DFT results

the gas-phase dissociative ionization e⁻ + Mn(OAc)2 → Mn(OAc) + OAc⁺ (rearranged) + 2 e⁻ was studied in r2SCAN-D4//ωB97X-D3(BJ) (remark: not checked against measurements), where its thermochemical onset at 0 K equals 12.46 eV.
the gas-phase ion-pair formation e⁻ + SiH3Me → SiH2Me⁺ + H⁻ + e⁻ was studied in CCSD(T)//ωB97X-D3(BJ) (remark: not checked against measurements), where its thermochemical onset at 0 K equals 10.57 eV.
the gas-phase dissociative ionization e⁻ + Ir(thd)(CO) → Ir(thd) + CO⁺ + 2 e⁻ (thd: 2,2,6,6-tetramethyl-3,5-heptanedionato) was studied in r2SCAN-D4//ωB97X-D3(BJ) (remark: not checked against measurements), where its thermochemical onset at 0 K equals 17.28 eV.
electron-induced heterolytic cleavage of gas-phase Sn(CF3) into the Sn cation and the CF3 anion was studied in ωB97M-V//ωB97X-D3(BJ) (remark: not checked against measurements), where its thermochemical onset at 0 K equals 7.57 eV.
Within CCSD(T)//ωB97X-D3(BJ), the gas-phase dissociative electron attachment e⁻ + TiCpMe → TiCp⁻ + CH3 (remark: not checked against measurements; a ground state's spin is unsure) is found to have a thermochemical onset at 0 K of 2.46 eV.
Within ωB97M-V//ωB97X-D3(BJ), the gas-phase dissociative ionization e⁻ + BMe3(AsH3) → BMe2(AsH3) + CH3⁺ + 2 e⁻ (remark: not checked against measurements) is found to have a thermochemical onset at 0 K of 13.85 eV.
NH2⁻ formation from Zr(NH2)2 by gas-phase DEA with loss of neutral Zr(NH2) was studied in ωB97M-V//ωB97X-D3(BJ) (remark: not checked against measurements; a ground state's spin is unsure; spin-contaminated), where its thermochemical onset at 0 K equals 3.57 eV.
the gas-phase dissociative electron attachment e⁻ + RhMe(CO) → Rh(CO)⁻ + CH3 was studied in PBE0-D3(BJ)//ωB97X-D3(BJ) (remark: not checked against measurements), where its thermochemical onset at 0 K equals 1.10 eV.
the gas-phase dissociative ionization e⁻ + AlH(tBu) → AlH + tBu⁺ + 2 e⁻ was studied in PBE0-D3(BJ)//ωB97X-D3(BJ) (remark: not checked against measurements), where its thermochemical onset at 0 K equals 8.19 eV.
Within PBE0-D3(BJ)//ωB97X-D3(BJ), the gas-phase dissociative electron attachment e⁻ + SnH2(C2H4) → SnH(C2H4)⁻ + H (remark: not checked against measurements) is found to have a thermochemical onset at 0 K of 1.19 eV.
Within B2GP-PLYP-D3(BJ)//ωB97X-D3(BJ), the gas-phase dissociative ionization e⁻ + HNEtMe → C2H5 + NHMe⁺ (rearranged) + 2 e⁻ (parent molecule: ethylmethylamine) (remark: this method's mean absolute error is over its lab check's limit) is found to have a thermochemical onset at 0 K of 9.31 eV.
Within CCSD(T)//ωB97X-D3(BJ), the gas-phase reaction e + ZnI → Zn⁺ + I + 2e (remark: not checked against measurements) is found to have a thermochemical onset at 0 K of 10.39 eV.